Computed values

* TiSiC2 (space group #160), under uniaxial strain of -1.6% in the [0001] direction: HSE06+D3(BJ) calculated energy gap 2.1 eV